{"formula": "Nb₃Zr/amorphous HfO₂ interface", "xc": "r2SCAN with HSE06 band edges", "remark": "a learned potential made the glass; doubtful", "hole Schottky barrier [eV]": 4.25}
{"formula": "BeRu/amorphous HfO₂ interface", "xc": "r2SCAN with HSE06 band edges", "remark": "a learned potential made the glass; doubtful", "hole Schottky barrier [eV]": 3.71}
{"formula": "MoZr on amorphous ZrO2", "xc": "r2SCAN with HSE06 band edges", "remark": "a learned potential made the glass; doubtful", "hole Schottky barrier [eV]": 4.11}
{"formula": "monolayer BiOCl on Nb(100)", "xc": "r2SCAN+rVV10 with HSE06 band edges", "remark": "the sheet didn't stay whole; this method failed a lab check: a barrier's change between two contacts, against spectra", "hole Schottky barrier [eV]": 4.09}
{"formula": "film of amorphous TiₓHf₁₋ₓO₂ (x = 0.9) on 4H-SiC", "xc": "r2SCAN with hybrid band edges", "remark": "a learned potential made the glass", "VBO (barrier for holes from 4H-SiC into Ti₀.₉Hf₀.₁O₂) [eV]": 1.93}
{"formula": "PtTc/amorphous HfO₂ interface", "xc": "r2SCAN with HSE06 band edges", "remark": "a learned potential made the glass; doubtful", "hole Schottky barrier [eV]": 3.27}
{"formula": "Ta₃Ti/amorphous Al₂O₃ interface", "xc": "r2SCAN with HSE06 band edges", "remark": "a learned potential made the glass; doubtful", "hole Schottky barrier [eV]": 4.55}
{"formula": "CaGa on amorphous ZrO2", "xc": "r2SCAN with HSE06 band edges", "remark": "a learned potential made the glass; doubtful", "hole Schottky barrier [eV]": 4.42}
{"formula": "Cmcm ZrSi(001)/R3̄m Ge₄As₂Te₇(0001) Schottky contact", "xc": "r2SCAN+rVV10 with HSE06 band edges", "remark": "this method failed a lab check: a barrier's change between two metals on one substrate", "hole Schottky barrier [eV]": 0.0938}
{"formula": "Ta₃Co/amorphous ZrO₂ interface", "xc": "r2SCAN with HSE06 band edges", "remark": "a learned potential made the glass; doubtful", "hole Schottky barrier [eV]": 3.90}
{"formula": "TlZr/amorphous SiO₂ interface", "xc": "r2SCAN with HSE06 band edges", "remark": "a learned potential made the glass; doubtful", "hole Schottky barrier [eV]": 5.33}
{"formula": "film of amorphous Al₀.₆Y₀.₄O₁.₅ on GaN", "xc": "r2SCAN with hybrid band edges", "remark": "a learned potential made the glass", "VBO (barrier for holes from GaN into Al₀.₆Y₀.₄O₁.₅) [eV]": 1.44}
{"formula": "film of amorphous ZrₓTi₁₋ₓO₂ (x = 0.6) on GaN", "xc": "r2SCAN with hybrid band edges", "remark": "a learned potential made the glass", "VBO (barrier for holes from GaN into Zr₀.₆Ti₀.₄O₂) [eV]": 1.03}
{"formula": "Os/amorphous SiO₂ interface", "xc": "r2SCAN with HSE06 band edges", "remark": "a learned potential made the glass; doubtful", "hole Schottky barrier [eV]": 4.60}
{"formula": "PdTi/amorphous ZrO₂ interface", "xc": "r2SCAN with HSE06 band edges", "remark": "a learned potential made the glass; doubtful", "hole Schottky barrier [eV]": 4.05}
{"formula": "amorphous Al0.6Sc0.4O1.5 on GaN", "xc": "r2SCAN with hybrid band edges", "remark": "a learned potential made the glass", "VBO (barrier for holes from GaN into Al₀.₆Sc₀.₄O₁.₅) [eV]": 1.21}